Computed values

InSTe [P2_1] by r2SCAN+rVV10 → calculated energy band gap 0.9 eV
N2SrTa [R-3m] by DFT (r2SCAN) → K_0 197 GPa